Simulation summary

r2SCAN+U gives the lithium iron tungsten oxide Li₁₁FeW₇O₂₈ in #8 a bulk modulus K of 66 GPa.